Computed values

We ran DFT (r2SCAN) on LaNi3Rh2 (Cmmm) and found that its mass density is 9.45 g/cm3, its decomposition energy ΔEd (compound minus competing phases) is 36 meV per atom, its E_coh per atom is 5.12 eV/atom and its density of states at the Fermi level is 1.00 per eV per atom. In experiments on CaMn2O4 (Pbcm), the density is 4.64 g/cm³ (marokite, measured specific gravity). We ran r²SCAN+U on CaMn2O4 (Pbcm) and found that its mass density is 4.64 g/cm3 and its decomposition energy ΔEd (compound minus competing phases) is -47 meV per atom. When C14 Co2Mg (P63/mmc) is calculated with DFT (r2SCAN), the mass density is 5.97 g/cm3, the decomposition energy ΔEd (compound minus competing phases) is 24 meV per atom, the E_coh per atom is 3.70 eV/atom and the density of states at the Fermi level is 0.78 per eV per atom. When UCu2P2 (P-3m1) is calculated with DFT (r2SCAN), the mass density is 8.40 g/cm3, the decomposition energy ΔEd (compound minus competing phases) is -88 meV per atom and the density of states at the Fermi level is 0.28 per eV per atom.